First-principles data

Calculations on rhombohedral TiTaCN (R3m, rhombohedral) with DFT-r2SCAN yield a cell volume per atom of 10 Å^3/atom. Calculations on C40 NbGe2(0001) surface (film 4.5 angstroms in thickness) with DFT-PBE yield an average nearest-neighbour interatomic distance of 2.640 Å, a height difference between the highest and lowest nuclei in the film of 2.522 Å and a minimum atomic pair distance r_min of 2.640 Å. With PET-OMat-S (machine-learned potential), we obtain for monoclinic Pt2CoNiGa3Al3 (Pm, monoclinic) a Voigt–Reuss–Hill shear modulus of 61.77 GPa, a Hill-averaged Young's modulus of 160.3 GPa, a max. Γ phonon freq. (computed cell) of 356.2 cm^-1 and a Pt2Ni2Ga3Al3–Pt2Co2Ga3Al3 mixing energy (Pm endmembers as reference) of -2.338 meV per atom. With BLYP, we obtain for hcp Pd(10-10) surface (film 19.2 angstroms in thickness) (remark: doubtful) an electron work function of 4.9 eV. When Pd (Fm-3m) is measured, the work function is 5.12 eV (given as chemical potential of solid metal). With revPBE, we obtain for rhombohedral NiPt(11-20) surface (R-3m, rhombohedral) (film 6.7 angstroms in thickness) a DOS within ~0.2 eV of EF of 1.603 states/eV per atom, a spin polarisation of the electronic states near the Fermi level of -65.88 % and a maximum local spin moment of 0.902 Bohr magnetons. Calculations on a neutral Ge vacancy (next to 3 Ge and 1 Si) in trigonal Ge3Si2C (P3m1, trigonal) (24-atom simulation cell, with respect to the elemental phases) with DFT-PBE yield an E_form of 1.5 eV. With PBE+D3(BJ), we obtain for a two-dimensional (2D) nanosheet of skippenite (Bi2Se2Te) (3 layers thick) an electron affinity (EA) of 4.8 eV. With WC, we obtain for WSiC2 (P3m1) a heat of formation of 0.2 eV/atom.